1. O2 Si1 (No. 72), at 8 GPa: PBE+D3(BJ) cell parameter a 4.653 Å, cell parameter along the b axis 5.800 Å, lattice parameter c 4.681 Å, ρ 3.160 g/cc, mean NN distance 1.661 Å, mean distance d_avg of the 2 nearest atoms from the O site 1.661 Å; vs measured: O2 Si1 (amorphous, fused quartz fiber) at ambient pressure: density = 2.2 g/cm³